When Nb₃NaO₈ (Cm) is calculated with r2SCAN, the net magnetic moment μ is 0.00 μ_B/atom. When Cu₄BaAs₂ (Cmmm) is calculated with r²SCAN+rVV10, the formation energy is -0.43 eV/atom. We ran r²SCAN+rVV10 on HfS₂ (Pnma) and found that its low-frequency dielectric constant is 26.3. Measurements on HfS2 (P-3m1) find a static permittivity of 23.1 (in the basal plane, infrared reflectivity). When CaCdIn2 (P4/mmm) is calculated with r2SCAN, the net magnetic moment μ is 0.00 μ_B/atom. When Sn₂Sr₃GeTe₆ (Pm) is calculated with r²SCAN+rVV10, the theoretical smallest direct gap is 0.97 eV. We ran PBEsol on In₂MgTe₃ (Immm) (wavelength: 1064, thickness: 10) and found that its b* value is 4, its CIE 1976 a,b chroma is 6, its solar absorptance of a flat surface is 51 %, its daylight transmittance at a film thickness of 10 nm is 26 %, its hyperbolic window width ΔE is 0.23 eV and its absolute reflectance anisotropy between polarizations at 1064 nm is 65 points. When Li3Ge4Cl11 (C2) is calculated with the Bethe-Salpeter equation (on r²SCAN's bands), the S1 exciton binding energy (BSE) is 0.655 eV, the energy of the first bright exciton relative to the lowest singlet exciton is 0.000 meV, the energy spacing from the lowest singlet exciton (S1) to the first nondark one is 0.000 meV, the first bright exciton's total oscillator strength is 3.38 per nm³, the oscillator strength of the first bright exciton along its strongest polarization direction is 10.1 per nm³ and the energy of the lowest singlet exciton relative to the lowest triplet is 439.2 meV. We ran r2SCAN on In₃AsSe₃ (Amm2) (gap: HSE06, wavelength: 589, thickness: 500) and found that its theoretical Kane energy at the minimum direct band gap is 0.55 eV. We ran r²SCAN, for the best-conducting or the mean polarisation on InNb₂C MAX phase and found that its lowest plasmon energy for the electric field along the most conductive direction or averaged over directions is 17.50 eV. When As₈O₄ (I-42m) is calculated with r2SCAN, the mass per unit volume is 4.23 g cm⁻³, the signed distance to the hull of all other phases (positive above) is 214 meV per atom and the cohesive energy (E_coh) is 3.32 eV/atom. When Tc (P6₃/mmc) (no spin) is calculated with r2SCAN, the mass per unit volume is 11.44 g cm⁻³, the cohesive energy (E_coh) is 6.26 eV/atom and the total density of states (TDOS) at EF is 0.788 per eV per atom. Experiment gives Tc (hex, P63/mmc) a density of 11.5 g/cm³. Experiment gives Tc (hexagonal, P63/mmc) a cohesive energy of 6.85 eV per atom. When ZnLi₂Si₂ (I4₁/amd) is calculated with r2SCAN, the formation energy is -0.20 eV/atom.